{"compound": "CrFe2F9", "space_group": "P-3m1", "method": "PBE+U", "formation energy [eV/atom]": -2.8}
{"compound": "In3Ga3As4Sb2", "space_group": "P3m1", "method": "PET-OMat-S (machine-learned potential)", "formation energy [eV/atom]": -0.2}
{"compound": "Ba2ZrSnO6", "space_group": "P4/mmm", "method": "DFT (PBEsol)", "formation energy [eV/atom]": -2.9}
{"compound": "YInGa2O6", "space_group": "R3", "method": "DFT (PBEsol)", "formation energy [eV/atom]": -2.2}
{"compound": "ordered AlP0.4As0.4Sb0.2", "space_group": "I-4m2", "method": "SCAN", "remark": "doubtful: it includes the strain energy of another functional's geometry", "formation energy [eV/atom]": -0.5}
{"compound": "WCrSiN", "space_group": "Pmm2", "method": "DFT-LDA", "formation energy [eV/atom]": -0.4}
{"compound": "RuCoIrSi6", "space_group": "I4mm", "method": "DFT (PBE)", "formation energy [eV/atom]": -0.4}
{"compound": "CdPbSeTe", "space_group": "R3m", "method": "r2SCAN meta-GGA", "remark": "doubtful: it includes the strain energy of another functional's geometry", "formation energy [eV/atom]": -0.5}